DFT results

When the point defect V_K× (site 2 of 2) in K₂S₂O₅ in P2₁/m, no. 11 (relative to the pure elements, supercell of 36 atoms) is calculated with HSE06 (remark: doubtful: it includes the strain energy of another functional's geometry), the defect formation energy is 4.59 eV.

When the point defect Y_La in LaCu₂Zn₄ in I4/mmm, no. 139 (sublattice concentration 1/4) is calculated with PBEsol, the electronic DOS in a window of about ±0.4 eV centered on the Fermi energy is 0.310 states/eV per atom.

When the point defect Zn_In in InGaAlN₃ in Cc, no. 9 (sublattice concentration 1/6) is calculated with LDA (remark: doubtful: it includes the strain energy of another functional's geometry), the ΔE_sub is 1.50 eV.

When Cr₁₂AlGaGe₂ in Fm3̄, no. 202 is calculated with PBEsol, the mean atomic volume is 11.6 A^3/atom.